DFT results

When N₅Nb₂Ta₂Zr (I4/mmm, tetragonal) is calculated with DFT-r2SCAN, the formation energy is -1.24 eV/atom.
When ordered ZrGe₀.₇₅Sn₀.₂₅ (P3m1, trigonal) is calculated with optB88-vdW, the formation energy is -0.03 eV/atom.
When Cd₃Pd₃Sb₂ (Pm, monoclinic) is calculated with SCAN (remark: doubtful: it includes the strain energy of another functional's geometry), the formation energy is -0.27 eV/atom.
We ran DFT (LDA) on O₅SbTa (I4mm, tetragonal) (remark: doubtful: it includes the strain energy of another functional's geometry) and found that its formation energy is -2.12 eV/atom.
When ordered In₀.₅Ga₀.₅Se₀.₅Te₀.₅ (Cm, monoclinic) is calculated with DFT-PBE (remark: doubtful: it includes the strain energy of another functional's geometry), the formation energy is -0.31 eV/atom.
We ran DFT (LDA) on GaBSb2 (P3m1) and found that its formation energy is 0.31 eV/atom.
We ran DFT-PBEsol on Mn4N (Pm-3m) (remark: doubtful) and found that its formation energy is -0.28 eV/atom. Experimentally, it has a formation enthalpy of -30.3 kcal/mol (ε, 298.15 K, combustion calorimetry).
When H₃Ru (R3̄c, rhombohedral) is calculated with DFT-PBE, the formation energy is 0.38 eV/atom.
When ordered CoPtGe₀.₅Si₁.₅ (Pm, monoclinic) is calculated with DFT-PBE (remark: doubtful: it includes the strain energy of another functional's geometry), the formation energy is -0.53 eV/atom.
We ran DFT-PBE on ordered Sn₀.₂₅Ge₀.₇₅S (Pm, monoclinic) (remark: doubtful: it includes the strain energy of another functional's geometry) and found that its formation energy is -0.30 eV/atom.
When InP is calculated with RPBE, the formation energy is -0.23 eV/atom. As measured, it has a formation enthalpy of -88.7 kJ/mol (298 K).
We ran DFT (LDA) on NbO₆Pb₂Tl (Amm2, orthorhombic) and found that its formation energy is -1.85 eV/atom.
When ordered Hf₀.₅Ti₀.₅Si₀.₅Ge₀.₅O₄ (I4̄m2, tetragonal) is calculated with DFT-PBE (remark: doubtful: it includes the strain energy of another functional's geometry), the formation energy is -2.57 eV/atom.
We ran MACE-MPA-0 (machine-learned potential) on B₃InN₄ (P6̄m2, hexagonal) (remark: doubtful: it includes the strain energy of another functional's geometry) and found that its formation energy is 0.95 eV/atom.
When GeBi2In2S7 (P-3m1) is calculated with SevenNet-0 (machine-learned potential) (remark: doubtful: it includes the strain energy of another functional's geometry), the formation energy is -0.37 eV/atom.
When CoGa₄Y (Cmcm, orthorhombic) is calculated with DFT-PBE, the formation energy is -0.50 eV/atom.